Simulation summary

HSE06 gives the (010) surface of Rb2Se3 (space group Cmc21) (ending in Rb over Rb and 2 Se, from the bulk band edges) an electron affinity χ of 2.1 eV.